DFT results

With RPBE//r2SCAN+rVV10, we obtain for the reaction SiH2* → SiH* + H* (decomposition of an adsorbed fragment; the group's H moves to a surface Si atom that is bonded to its site) bridging neighbouring atoms of two dimers in one row (Ge and Ge) on otherwise bare Si(001)-(2×1) (2.36 nm² surface cell) (remark: not checked against measurements; a state with two lone dangling bonds may have a lower, spin-polarized form) a ΔE_rxn of -0.02 eV.

Calculations on the gas-phase ligand-exchange reaction TiF4 + Al(CH3)3 → Ti(CH3)F3 + Al(CH3)2F with ωB97X-D3(BJ) yield a reacting Ti-F bond length in reactant 1 of 1.74 Å, a BO_Mayer(Ti–F) of the reacting bond in reactant 1 of 0.98, a Hirshfeld stockholder charge of the first reactant's titanium atom of 0.84 e, a bond distance d(Al–C) (reactant 2, reacting bond) of 1.96 Å, an Al–C Mayer bond order in the second reactant (reacting bond) of 1.05 and a Hirshfeld charge at the Al center of the second reactant of 0.59 e.

Calculations on the aqueous conversion of [Zn(C6H4N3)(H2O)5]⁺ (octahedral, singlet, ligand bound by 1 ring N) to [Zn(C6H4N3)(H2O)4]⁺ (trigonal bipyramidal, singlet, ligand bound by 1 ring N) (balanced by liquid water; ligand, in any protonation state: benzotriazole) with LC-ωPBE-D3(BJ)/SMD//B3LYP-D4 with no outer waters (remark: not checked against measurements) yield a ΔG°(25 °C) of -1.4 kJ/mol.

With rev-vdW-DF2, we obtain for the reaction WOF* → WO* + F* on W(110) a r(W···F) of the scissile bond in the transition structure of 3.17 Å, a magnitude of the TS imaginary frequency with the slab atoms held fixed of 158 1/cm, a net adsorbate charge at the transition state from Bader analysis of -1.19 e and a ZPVE correction to the forward barrier height of -0.02 eV.

With r2SCAN-D4/SMD//B3LYP-D4, we obtain for H2SO4-assisted hydrolysis of the Si–O bond in the SiO2 cluster model Si(OSiH3)2F-OSiH3 in aqueous solution (microsolvated by 3 additional H2O, c(preassociated etchant) = 1 mol/L, associative path) (remark: this method missed its lab check) a complexation free energy at 25 °C (reactant complex minus separated reactants) of 30.4 kJ/mol, a Gibbs energy of activation Δ‡G for TS1 measured from the isolated reactants (formation of the Si-O bond, 25 °C) of 65.5 kJ/mol, a ΔG of the first intermediate (adduct) vs. separated reactants at 25 °C of 58.2 kJ/mol, a free energy at 25 °C of the second activated complex (2 hydrogen transfers) relative to the sum of the individual reactant free energies of 67.1 kJ/mol, a Gibbs free energy of the second intermediate (adduct) relative to the separated reactants at 25 °C of 64.2 kJ/mol and a ΔG(TS3, Si–O cleavage) vs. separated reactants at 25 °C of 68.1 kJ/mol.

Calculations on the elementary step BH2OH* + * → BHOH* + H* on Mo(110) with r2SCAN+rVV10//rev-vdW-DF2 (remark: not checked against measurements) yield a reaction energy for separately adsorbed reactants and products of -0.09 eV.

Calculations on Mn migration by the vacancy mechanism in HfN in Fm-3m (on Hf's site, paired with a vacancy of Hf) with r2SCAN meta-GGA (remark: not checked against measurements) yield a solute–vacancy binding energy (positive = attractive) of 0.00 eV.

With r2SCAN+rVV10, we obtain for the reaction Si-N + HBr → Si-Br + H-N of one molecule with one Si-N bond in amorphous Si2N2O network (at one 1.78 Å bond picked as typical, with the attacked Si bonded to 1 O and 3 N, and the leaving N to 3 Si at angles of 123° and 123° to the bond, in the product) (remark: a learned potential made the glass; the molecule splits at another bond first; the attacked bond doesn't fully break) a separation between the Si under attack and the departing N of 2.11 Å, a distance of the molecule's bromine atom from the attacked silicon atom of 2.36 Å, a distance between the Br of the molecule and the transferred H of 3.78 Å and a N(leaving)–H(transferred) distance of 1.03 Å.

Calculations on atomic Cl adsorbed on Si-terminated PtSi(011) (axes b < a < c) with RPBE//rev-vdW-DF2 (remark: the same calculation in rev-vdW-DF2 missed its lab check on binding energies) yield an adsorption free energy in the harmonic approximation at 200 °C and 10 Pa of -2.50 eV, an adsorption free energy in the harmonic approximation at 300 °C and 10 Pa of -2.30 eV and an adsorption free energy in the harmonic approximation at 400 °C and 10 Pa of -2.09 eV.

Calculations on the Cr_Hf defect in m-hafnium(IV) oxide (lowest-energy configuration for each charge state) with r2SCAN meta-GGA (remark: the supercell may bias an open shell's anisotropy; not checked against measurements) yield a dE_f/dε for biaxial strain in the (001) plane, tension positive, q = 0 of 172 meV/% and a strain derivative of the defect formation energy under uniaxial tension along [100], charge state 0 of 27 meV/%.

With rev-vdW-DF2, we obtain for Ir(211) with adsorbed IrF a Bader charge on the adsorbate (net) of -0.16 e, a work function change upon adsorption at one adsorbate per 1.09 nm² of 0.36 eV and an ω_max of the adsorbate (harmonic) of 599 1/cm.

Calculations on the reaction [C4H9S]* + Hf(OiPr)4 → OiPr* + [C4H9S]Hf(OiPr)3 (Hf(OiPr)4 = tetraisopropoxohafnium) at a full inhibitor layer of butanethiol (bound by BuSH → C4H9S* + ½ H2; 5.7 per nm²), less one molecule per cell, on bare Ru(0001) (1.57 nm² cell) with r2SCAN+rVV10 (remark: not checked against measurements; a structure isn't fully relaxed; from a constrained structure, not a true saddle) yield an ETS relative to the separated reactants of 4.24 eV and an activation barrier relative to the adsorbed state of 5.28 eV.

With TASK, we obtain for an O vacancy with added S near the interface of amorphous HfO2 on amorphous In3GaZn2O8 (0.5 Å into the amorphous In3GaZn2O8 from interface 1) (remark: one site in one model; one charge is only metastable; the glass itself may hold the carrier; the same calculation in HSE06 missed its lab check) a Fermi level above the amorphous In3GaZn2O8 VBM at which charge states +1 and 0 have equal formation energy of -0.35 eV.

With HSE06 on r2SCAN geometries, we obtain for an In atom (bonded to 5 O; 3.01 Å from the defect) at interstitial H (charge +1; as a hydroxyl; nearest metals Zn at 2.5 Å, In at 2.6 Å, Ga at 2.6 Å, In at 2.7 Å and In at 3.0 Å) in amorphous In-Ga-Zn-O (In:Ga:Zn = 4:1:1) (remark: such values missed their lab check, which had only other elements; a learned potential made the glass) a C_Q(¹¹⁵In) of -304 MHz.

Calculations on the gas-phase ion-pair formation e⁻ + SnCl2(NMe3) → SnCl(NMe3)⁺ + Cl⁻ + e⁻ with PBE0-D3(BJ)//ωB97X-D3(BJ) (remark: not checked against measurements) yield a thermochemical threshold at 0 K of 6.54 eV.

Calculations on a freestanding (100)-oriented monoclinic Hf0.5Zr0.5O2 (P21/c) thin film with a thickness of 6 cation layers (layered Hf/Zr ordering, 1 adsorbed NH3 per face, 27 Å² surface cell) with r2SCAN on r2SCAN+rVV10 geometries (remark: not checked against measurements; sensitive to the arrangement of H) yield an absolute vacuum-level difference between the two surfaces of 0.00 eV.

Calculations on CHF3 on amorphous SiO2 with 4.1 Si-CH3 groups/nm² (molecular adsorbate, areal density 0.69 nm⁻²) with RPBE-D3//r2SCAN+rVV10 (remark: not checked against measurements; one small patch, and a learned potential made the glass) yield an E_ads (negative for stable adsorption) of -0.35 eV.

With scalar-relativistic LDA, we obtain for an isolated pair of neutral Fe and Ni atoms (lowest electronic state found, relative to the separate atoms) (remark: not checked against measurements) an interaction energy at a separation of 0.6 Å of 588.6 eV, an interaction energy at a separation of 0.7 Å of 322.8 eV, an interaction energy at a separation of 0.8 Å of 185.7 eV, an interaction energy at a separation of 0.9 Å of 108.3 eV, an interaction energy at a separation of 1 Å of 62.80 eV and an interaction energy at a separation of 1.1 Å of 35.59 eV.

With r2SCAN+rVV10, we obtain for the reaction MoOF4 → MoOF3* + F* at a full inhibitor layer of acetic acid (bound by AcOH → C2H3O2* + ½ H2; 5.6 per nm²) on TiN(100) (clean surface) (1.78 nm² supercell) (remark: not checked against measurements; other bonds change too; the inhibitors move aside, over an unknown barrier) an adsorbed-product state energy with respect to the isolated reactants of -1.33 eV.

With r2SCAN ΔSCF on r2SCAN+rVV10 geometries, we obtain for a C atom (bonded to 3 H and N, and to Ru of the surface; one of 4 alike) of intact adsorbed Ta(NMe2)5 on pristine RuAl (110) facet (at a coverage of 1.00/nm²) (remark: its lab check passed, but had no case like this; at best metastable, as a reacted form is lower) a C 1s core-electron binding energy (CEBE) from EF on a scale anchored to one measured line of 285.05 eV.

Calculations on CHOH adsorbed on Al/Ir-terminated IrAl(110) with optB88-vdW//rev-vdW-DF2 (remark: the same calculation in rev-vdW-DF2 missed its lab check) yield an E_f [CH4(g)/H2O(g)/H2(g) reference] of 1.08 eV.

With r2SCAN on HSE06 geometries, we obtain for the La_Al defect in α-aluminum(III) oxide in R-3c, No. 167 (charge +1, spin 1/2, about C1 symmetry, nucleus: O with 4 Al at 1.86 to 1.98 Å, 2.59 Å from the atom with the most spin) a ¹⁷O quadrupole coupling constant of 2.02 MHz and a Voronoi spin population of the atom of 0.031 electrons.

With r2SCAN+rVV10, we obtain for a shorted capacitor of wurtzite AlN (0001) between Zr(0001) electrodes (8 cation planes thick, hcp Zr strained to fit the film, single domain) (remark: the same calculation in HSE06 missed its lab check; an electrode reconstructed; an interface reacted) an EC − EF at the interface that the polarisation points away from of 2.21 eV, a conduction-band offset from the electrode Fermi level (P toward the interface) of 2.73 eV, a p-type Schottky barrier with polarisation pointing away from the interface of 2.73 eV and a hole barrier Φh at the interface with positive bound polarization charge of 2.21 eV.

Calculations on CF3 on unpassivated, bare Co(0001) (molecular adsorbate, areal density 1.19 nm⁻²) with vdW-DF2 (remark: the same calculation in r2SCAN+rVV10 missed its lab check) yield an E_ads (negative for stable adsorption) of -1.75 eV.